Computed values

At the HSE level, the (11-20) surface of MgPb3SnS5 (space group R3m) (8.1 Å film) (remark: doubtful: the cells may differ in a second way, such as a distortion that only some of them made, so their differences needn't come from the stated change) shows a valence band maximum below the vacuum level of 5.00 eV. At the HSE level, the (001) facet of LaGaSe$_2$ (space group Cmcm) (8.4 Å film) shows a valence band maximum below the vacuum level of 3.91 eV.